First-principles data

Zr4V3CrAs4 in Pm
functional: r2SCAN
theoretical energy band gap: 0.00 eV

Ag₂Nb₂S₅ in Pmc2₁, No. 26
functional: r²SCAN+rVV10
enthalpy of formation: -0.86 eV per atom

BaNi₉ in P3̄, No. 147
functional: r2SCAN
enthalpy of formation: 0.04 eV per atom

ThMnSiTe in Pmmn, No. 59
functional: r²SCAN+rVV10
volume per atom: 25.6 Å3/atom

Cs8VAs14O3F in P1, (111) surface
functional: r²SCAN+rVV10
remark: perhaps lowered by a distortion
surface formation energy: 0.19 J/m²

CuIn3Te5 in Fdd2
functional: r²SCAN+rVV10
density: 5.85 g cm⁻³
energy above the convex hull of competing phases: -1 meV atom⁻¹
atomization energy per atom: 3.12 eV per atom
measured: CuIn3Te5 (sphalerite, F-43m): density = 5.94 g/cm³ (directly measured, not X-ray)

Mn₂Pd₂Al in I4/mmm, No. 139, (001) surface
functional: r2SCAN
surface formation energy: 1.85 J/m²

MgCdZnO₃ in Pm, No. 6
functional: r2SCAN
density: 6.08 g cm⁻³
energy above the convex hull of competing phases: 127 meV atom⁻¹
atomization energy per atom: 3.96 eV per atom

arsenolite (As4O6) in Fd-3m
functional: diffusion Monte Carlo on cohesion (with LDA's fixed nodes, against r²SCAN)
DMC correction to E_coh: -0.02 eV per atom

CoPd5Ge2Si in Amm2
functional: r2SCAN
bulk elastic modulus: 166 GPa

ZnO in Cmmm
functional: HSE06
theoretical Eg^dir: 2.33 eV
measured: ZnO (P63mc): band gap = 3.4 eV (298 K)

VSCl in I4₁md, No. 109
functional: a test of r²SCAN+rVV10's magnetic order (no splitting calculated)
remark: not an altermagnet
average altermagnetic spin splitting (HSE06): 0.000 eV

Mo₄B in P4̄m2, No. 115
functional: r2SCAN
volume per atom: 13.5 Å3/atom

Ca2Si in P-62m
functional: r²SCAN+rVV10
magnetization M: 0.00 μ_B/atom

CrTa₇Nb₈S₈ in P4mm, No. 99, j: 0.88, double counting: fixed, bands: pbesol, kelvin: 600
functional: PBEsol+DMFT at 600 K with J = 0.88 eV and a fixed double counting
magnetic-ion character at the poorer band edge in DMFT, set to 0 if gapless or if a wide band determines the gap: 0.00 %

NaCo₂Se₂ in I4/mmm, No. 139, double counting: fixed, bands: pbesol, kelvin: 600
functional: PBEsol+DMFT at 600 K with a fixed double counting, paramagnetic
charge gap of the paramagnetic DMFT solution: 0.0 eV
mass enhancement m*/m from DFT+DMFT: 3.98
Sommerfeld constant per formula unit calculated within DMFT: 134.2 mJ/(mol K²)
maximum single-axis long-lived local moment of the paramagnetic phase from DMFT: 1.56 μB
maximum DMFT instantaneous local moment √⟨m_z²⟩: 1.90 μB